Calculated properties

W at the Co site of the Σ3 (112) symmetric tilt grain boundary about [1-10] in fluorite CoSi2 (0.96 solute atoms per nm²) was studied in RPBE (remark: not checked against measurements), where its segregation energy from the same sort of site in bulk CoSi2 (negative if bound) at the most stable site equals -1.09 eV.